PBE+D3(BJ) gives WTiO4 (P-6m2) (remark: doubtful) a density of states within about 0.2 eV of the Fermi level of 0.154 states/eV per atom.
MS2 predicts that Co6 Ta1 V1 (P-6m2) (at p = 8 GPa) has a density of states within about 0.2 eV of the Fermi level of 0.677 states/eV per atom.
PBEsol+D3(BJ) predicts that Al1 As1 In1 Sb1 (R3m) has a density of states within about 0.2 eV of the Fermi level of 0.468 states/eV per atom.
rev-vdW-DF2 gives C1 Hf1 N1 Zr1 (P2/m) (-0.5% [001] uniaxial strain) a density of states within about 0.2 eV of the Fermi level of 0.252 states/eV per atom, an energy relative to the unstrained cell of 0.434 meV/atom and a uniaxial stress, positive in tension of -2.205 GPa.
DFT (PBE) gives Al1 In2 P2 Sb1 (P3m1) (in the In2AlAs2Sb lattice) (remark: doubtful) a density of states within about 0.2 eV of the Fermi level of 0.055 states/eV per atom.
r2SCAN meta-GGA gives C2 F1 Ti3 (P-4m2) (+2.25% [100]/[001] shear strain) a density of states within about 0.2 eV of the Fermi level of 0.745 states/eV per atom, an energy relative to the unstrained cell of 0.979 meV/atom and a shear stress of 1.189 GPa.
rSCAN predicts that B2 TaMo (+3.6% [001]/[110] shear strain) has a density of states within about 0.2 eV of the Fermi level of 0.598 states/eV per atom, a mean Fermi velocity of 7.767 10⁵ m/s and a shear stress of 2.189 GPa.
r2SCAN meta-GGA gives Mo1 N3 Ti1 V1 (P3m1) (at p = 4.5 GPa) a density of states within about 0.2 eV of the Fermi level of 0.488 states/eV per atom.
r2SCAN meta-GGA gives B6 Mg2 Ti1 (C2/m) a density of states within about 0.2 eV of the Fermi level of 0.209 states/eV per atom.
DFT (PBEsol) predicts that B1 yttrium monoselenide ((001) biaxial strain, ε = -3%) has a density of states within about 0.2 eV of the Fermi level of 0.452 states/eV per atom, a mean Fermi velocity of 8.878 10⁵ m/s, an energy relative to the unstrained cell of 35.16 meV/atom and a mean in-plane stress, positive in tension of -8.707 GPa.
r2SCAN meta-GGA predicts that Co1 Cu1 (R-3m) has a density of states within about 0.2 eV of the Fermi level of 0.535 states/eV per atom, a mean Fermi velocity of 5.316 10⁵ m/s, a spin polarisation near the Fermi level of -49.19 % and a largest spin moment on one atom of 1.896 μB.
DFT (PBE) gives a two-dimensional structure of Nb1 S2 Se2 Ta1 (biaxial strain ε∥ = +1.6%) a density of states within about 0.2 eV of the Fermi level of 0.529 states/eV per atom.
DFT (PBEsol) gives Ge3Sn (R3m) a density of states within about 0.2 eV of the Fermi level of 0.072 states/eV per atom.
DFT (PBE) gives Cd2 S1 Se3 Sn2 (I4/mmm) (at p = 1 GPa) a density of states within about 0.2 eV of the Fermi level of 0.189 states/eV per atom.
DFT (PBE) predicts that Nb1 Ru3 Ta2 (P4/mmm) ((001) biaxial strain, ε = -3%) has a density of states within about 0.2 eV of the Fermi level of 0.895 states/eV per atom, an energy relative to the unstrained cell of 30.32 meV/atom and a mean in-plane stress, positive in tension of -9.361 GPa.
DFT (PBEsol) predicts that Co1 Ge4 Ni1 Pd2 (Pm) (+2% (001) biaxial strain, out-of-plane dimension fixed) has a density of states within about 0.2 eV of the Fermi level of 0.350 states/eV per atom, an energy relative to the unstrained cell of 11.82 meV/atom and a mean in-plane stress, positive in tension of 6.344 GPa.
DFT (PBE) predicts that lanthanum metal (Im-3m) has a density of states within about 0.2 eV of the Fermi level of 2.753 states/eV per atom and a mean Fermi velocity of 3.049 10⁵ m/s.
LAK predicts that ordered PdGe0.25Si0.75 (Pm) has a density of states within about 0.2 eV of the Fermi level of 0.237 states/eV per atom.
DFT (PBEsol) gives C1 Ge1 Se1 Sn1 (R3m) (at p = 2 GPa) a density of states within about 0.2 eV of the Fermi level of 0.372 states/eV per atom and a mean Fermi velocity of 7.683 10⁵ m/s.
DFT-LDA predicts that ZrPtS2Se2 (P3m1) has a density of states within about 0.2 eV of the Fermi level of 0.159 states/eV per atom.
DFT (PBEsol) gives AuCu3-type ScGa3 a density of states within about 0.2 eV of the Fermi level of 0.411 states/eV per atom, a mean Fermi velocity of 6.874 10⁵ m/s, a shear modulus (Hill average) of 44.25 GPa, a Young's modulus (Hill average) of 113.0 GPa, an elastic constant C11 of 148.6 GPa and an elastic constant C12 of 52.38 GPa.
DFT (PBE) gives zirconium(III) nitride (P6_3/mmc) (remark: doubtful) a density of states within about 0.2 eV of the Fermi level of 0.298 states/eV per atom and a mean Fermi velocity of 5.856 10⁵ m/s.
PW91 gives Cs2BaZrS4 (P-3m1) (at 0.5 GPa) a density of states within about 0.2 eV of the Fermi level of 1.005 states/eV per atom.
DFT (PBEsol) gives Ge2 Hf1 Pb1 (P-4m2) (remark: doubtful) a density of states within about 0.2 eV of the Fermi level of 0.264 states/eV per atom.
r2SCAN meta-GGA gives B2 HfRu (Pm-3m) ((110) biaxial strain, ε = -3%) a density of states within about 0.2 eV of the Fermi level of 0.192 states/eV per atom, an energy relative to the unstrained cell of 39.29 meV/atom and a mean in-plane stress, positive in tension of -12.77 GPa.
DFT-LDA predicts that ordered W0.8Mo0.2C (Cm) (-2% [010] uniaxial strain) has a density of states within about 0.2 eV of the Fermi level of 0.162 states/eV per atom.
DFT (PBE) predicts that B1 N2 Sc1 (P4/mmm) has a density of states within about 0.2 eV of the Fermi level of 0.170 states/eV per atom, a mean Fermi velocity of 4.584 10⁵ m/s, a shear modulus (Hill average) of 124.3 GPa, a Young's modulus (Hill average) of 309.0 GPa, an elastic constant C11 of 431.9 GPa and an elastic constant C12 of 35.47 GPa.
r2SCAN+rVV10 predicts that Mo1 Nb1 Ta1 (P3m1) (in the TaWMo lattice) has a density of states within about 0.2 eV of the Fermi level of 0.875 states/eV per atom and a mean Fermi velocity of 5.017 10⁵ m/s.
r2SCAN meta-GGA predicts that As2 Ga1 In2 N1 (P3m1) (at p = 4.5 GPa) has a density of states within about 0.2 eV of the Fermi level of 0.154 states/eV per atom.
DFT (PBE) gives Ca1 Nb1 O6 Sr1 Ti1 (F-43m) a density of states within about 0.2 eV of the Fermi level of 0.210 states/eV per atom.
AM05 predicts that TaNb3P4 (Pm) (+1% uniaxial strain along [001]) has a density of states within about 0.2 eV of the Fermi level of 0.720 states/eV per atom.
r2SCAN meta-GGA gives Mo2 N4 Ti1 Zr1 (Pmm2) a density of states within about 0.2 eV of the Fermi level of 0.489 states/eV per atom.